Computed values

## H (interstitial) at the CSL interface between MoSi2(110) (tetragonal) and TaN(0001) (WC prototype, N-terminated), interfacial solute density of one atom per 0.71 nm², 4:9 surface cells in coincidence at 0.1°, TaN side strained by 2.8% and 2.5%
RPBE results
remark: not checked against measurements; an idealized interface, with no sites tried inside the TaN
segregation energy from an interstitial site in bulk MoSi2 (negative if bound) (most stable site): -1.74 eV

## interstitially dissolved N at the (103)[010] symmetric tilt boundary in C11b MoSi2, 0.99 nm² per solute atom
RPBE results
remark: not checked against measurements
segregation energy from an interstitial site in bulk MoSi2 (negative if bound) (most stable site): -1.06 eV